DFT results

r2SCAN gives Au6Pd2Mn3 (C2/m) a volume magnetization μ_0M of 0.82 T and a spin polarisation at the Fermi level of 2 %.

r2SCAN predicts that RhFe15 (Pm-3m) has a volume magnetization μ_0M of 2.51 T and a spin polarisation at the Fermi level of -65 %.

r2SCAN predicts that AuNi6Sc12 (Im-3) has a volume magnetization μ_0M of 0.096 T and a spin polarisation at the Fermi level of -32 %.

r2SCAN predicts that Ru4VTa5 (P4/mmm) has a volume magnetization μ_0M of 0.056 T and a spin polarisation at the Fermi level of -13 %.

r2SCAN gives ZrYBa2O6 (Fm-3m) a volume magnetization μ_0M of 0.073 T and a spin polarisation at the Fermi level of -99 %.

r2SCAN gives Ba4GeBi (C2/c) a volume magnetization μ_0M of 0.038 T and a spin polarisation at the Fermi level of -34 %.

r²SCAN+rVV10 gives CeLa3Tl4Se8 (R-3m) a volume magnetization μ_0M of 0.023 T.

r2SCAN gives NpB12H12 (P1) a volume magnetization μ_0M of 0.25 T.

r2SCAN gives La2B3C2 (P2/m) a volume magnetization μ_0M of 0.078 T and a spin polarisation at the Fermi level of -15 %.

r2SCAN predicts that IrZnF6 (R-3) has a volume magnetization μ_0M of 0.12 T.

r2SCAN gives CaLa2RhO6 (P21/c) a volume magnetization μ_0M of 0.085 T.

r2SCAN predicts that Cu6PdMn (P-6m2) has a volume magnetization μ_0M of 0.51 T and a spin polarisation at the Fermi level of -31 %.